In2AsSe (space group P4/mmm) / r2SCAN meta-GGA / ε″ (interband, 3 eV) 22 / ε″ (interband, 5 eV) 7.3
BC9N2Br2Cl5F2 (space group P-1) / r2SCAN+rVV10 / average net Bader charge per B atom 2.44 e / average net Bader charge per C atom 0.31 e / average net Bader charge per N atom -1.47 e / average net Bader charge per Br atom 0.07 e / average net Bader charge per Cl atom -0.14 e / average net Bader charge per F atom -0.86 e
SrMg3Au3 intermetallic (space group P6_3/m) / r2SCAN meta-GGA / mean atomic volume 23.1 A^3/atom
Ti3Fe2Sn3 (space group P-62m) / r2SCAN meta-GGA / magnetic moment per atom 0.00 μB per atom